DFT results

| formula | system | method | remark | Fermi level above the amorphous Al2O3 VBM at which charge states +1 and 0 have equal formation energy [eV] |
|---|---|---|---|---|
| a-Al2O3/a-SiO2 interface with a nearby oxygen vacancy | interface 1, depth 4.7 Å into a-SiO2, 2 silicon neighbors | TASK | one site in one model; a metastable level in HSE06; the carrier is trapped on other atoms nearby; its rebonding leaves an atom further out short of a bond; the same calculation in HSE06 missed its lab check | 0.76 |